First-principles data

Q: What does r²SCAN give for a neutral Cu vacancy in Cu2MgSiSe4 (Pmn21) (Cu-rich)?
A: The energy of formation with atoms fixed at their unrelaxed positions is 0.39 eV.

Task: estimate the r²SCAN result for diffusion of O-site N via O vacancies in θ-Al$_2$O$_3$ (q=+1) (remark: this method missed its lab check).
Answer: diffusion barrier along [0 1 0] 2.97 eV